First-principles data

Compound  Space group  Case  Method  Remark  Result
Ta  #229  exchange of a solute Zr atom with a neighboring Ta vacancy, migration path of 2.86 Å, initial-to-final site vector (0.5, 0.5, 0.5) in crystal coordinates  r2SCAN meta-GGA  not checked against measurements  migration energy Em 0.46 eV
Ru  #194  exchange of a solute Ti atom with a neighboring Ru vacancy, migration path of 2.7 Å, initial-to-final site vector (1, 1, 0) in crystal coordinates  r2SCAN meta-GGA  not checked against measurements  migration energy Em 1.04 eV
Nb  #229  exchange of a solute Ir atom with a neighboring Nb vacancy, migration path of 2.86 Å, initial-to-final site vector (0.5, 0.5, 0.5) in crystal coordinates  RPBE  not checked against measurements  migration energy Em 1.40 eV
Ta2Si  #140  jump of one matrix tantalum atom into an adjacent vacant tantalum site, migration path of 3.23 Å, initial-to-final site vector (0, -0.33, 0.5) in crystal coordinates  RPBE  not checked against measurements  migration energy Em 4.34 eV
Rh  #225  exchange of a solute Si atom with a neighboring Rh vacancy, migration path of 2.69 Å, initial-to-final site vector (0, 0.5, 0.5) in crystal coordinates  DFT (PBEsol)  not checked against measurements  migration energy Em 0.54 eV
ScSi  Cmcm  jump of one host Sc atom into a neighboring Sc vacancy, 3.49 Å jump with fractional vector -0.5, -0.22, -0.5  r2SCAN meta-GGA  not checked against measurements  migration energy Em 2.24 eV
MoSi2  I4/mmm  jump of one host Si atom into a neighboring Si vacancy, 2.63 Å jump with fractional vector -0.5, -0.5, -0.17  r2SCAN meta-GGA  not checked against measurements  migration energy Em 0.57 eV
RhSi  #198  jump of one matrix rhodium atom into an adjacent vacant rhodium site, migration path of 2.89 Å, initial-to-final site vector (-0.19, -0.31, 0.5) in crystal coordinates  r2SCAN meta-GGA  not checked against measurements  migration energy Em 2.80 eV
Mo3Si  Pm-3n  jump of one host Mo atom into a neighboring Mo vacancy, 2.44 Å jump with fractional vector 0, 0, 0.5  RPBE  not checked against measurements  migration energy Em 1.29 eV
HfSi  #62  jump of one matrix hafnium atom into an adjacent vacant hafnium site, migration path of 3.33 Å, initial-to-final site vector (-0.35, 0.5, 0.25) in crystal coordinates  DFT (PBEsol)  not checked against measurements  migration energy Em 3.40 eV
Ag  Fm-3m  jump of one solute Ni atom into a neighboring Ag vacancy, 2.9 Å jump with fractional vector 0, 0.5, 0.5  RPBE  not checked against measurements; not relaxed in its magnetic state  migration energy Em 0.71 eV
ZrAl3  #139  jump of one matrix aluminum atom into an adjacent vacant aluminum site, tI16 Al3Zr-type cell, initial site 4d (Al), final site 4e (Al), separation 2.93 Å, jump vector (-0.5, 0, 0.12) in units of the lattice vectors  r2SCAN meta-GGA  not checked against measurements  migration energy Em 1.18 eV; reverse migration barrier 0.63 eV